DFT results

[HSE06] rutile TiO2 [P42/mnm], Au on Ti's site, net spin 1 μB at charge 0 and 0 μB at charge -1, in a metastable form at charge 0 and -1 (remark: one charge is never the lowest (negative U); depends on the cell's size; the host also self-traps holes; a lower state was found; such values missed their lab check): luminescence band width at 0 K for capture of a hole by the defect with charge -1 = 0.54 eV
[DD-r2SCAN] wurtzite AlN, Ir_Al center, spin state with total moment 0 μB for defect charge +2 and 1 μB for defect charge +1 (remark: such values missed their lab check): emission linewidth at 0 K for electron capture by the +2 charge state = 0.55 eV, luminescence band width at 0 K for capture of a hole by the defect with charge +1 = 0.53 eV
[HSE06] HfZrO4 [Pc], Ge_Hf center, spin state with total moment 0 μB for defect charge 0 and 1 μB for defect charge -1 (remark: one charge is never the lowest (negative U); one vibration describes it poorly; the host also self-traps holes; such values missed their lab check): luminescence band width at 0 K for capture of a hole by the defect with charge -1 = 0.48 eV
[HSE06] zinc-blende GaAs [F-43m], Ga_As center, spin state with total moment 3 μB for defect charge +1 and 2 μB for defect charge 0 (remark: the spin is unsure; such values missed their lab check): emission linewidth at 0 K for electron capture by the +1 charge state = 0.17 eV
[HSE06] B4 ZnO, Ga_Zn-V_O, spin state with total moment 1 μB for defect charge +2 and 0 μB for defect charge +1 (remark: one charge is never the lowest (negative U); the pair isn't bound at some charges; such values missed their lab check): emission linewidth at 0 K for electron capture by the +2 charge state = 0.36 eV
[r2SCAN] zinc-blende ZnSe [F-43m], Ge on Zn's site, net spin 1 μB at charge +1 and 0 μB at charge 0 (remark: such values missed their lab check): emission linewidth at 0 K for electron capture by the +1 charge state = 0.22 eV, luminescence band width at 0 K for capture of a hole by the defect with charge 0 = 0.19 eV
[r2SCAN] C [Fd-3m], O_C center, spin state with total moment 0 μB for defect charge 0 and 1 μB for defect charge -1 (remark: the spin is unsure; may be a broken-symmetry spin state; such values missed their lab check): emission linewidth at 0 K for electron capture by the 0 charge state = 0.16 eV, luminescence band width at 0 K for capture of a hole by the defect with charge -1 = 0.23 eV
[HISS] m-HfO2, C_O-V_O, at O sites with 4 Hf neighbors (average 2.20 Å) and 3 Hf neighbors (average 2.08 Å), spin moment 1 μB in the +1 charge state and 0 μB in the 0 charge state (remark: one charge is never the lowest (negative U); such values missed their lab check): emission linewidth at 0 K for electron capture by the +1 charge state = 0.51 eV
[HISS] diamond cubic Si [Fd-3m], Ge_Si-Zn_Si, spin state with total moment 1 μB for defect charge -1 and 0 μB for defect charge -2 (remark: such values missed their lab check): emission linewidth at 0 K for electron capture by the -1 charge state = 0.18 eV, luminescence band width at 0 K for capture of a hole by the defect with charge -2 = 0.15 eV
[HSE06] rutile GeO2 [P42/mnm], Fe on Ge's site, net spin 4 μB at charge 0 and 5 μB at charge -1, in a metastable form at charge 0 (remark: such values missed their lab check): emission linewidth at 0 K for electron capture by the 0 charge state = 0.71 eV
[HISS] monoclinic ZrO2 [P21/c], Zn on Zr's site, net spin 2 μB at charge +2 and 1 μB at charge +1 (remark: the same atoms are lower as another defect; one charge is never the lowest (negative U); such values missed their lab check): emission linewidth at 0 K for electron capture by the +2 charge state = 0.52 eV
[HSE06] 4H-SiC, Al_Si-V_C, on the hexagonal site of C and the quasi-cubic site of Si, magnetic moment 0 μB at charge +1 and 1 μB at charge 0, metastable configuration at charge +1 (remark: such values missed their lab check): emission linewidth at 0 K for electron capture by the +1 charge state = 0.35 eV, luminescence band width at 0 K for capture of a hole by the defect with charge 0 = 0.39 eV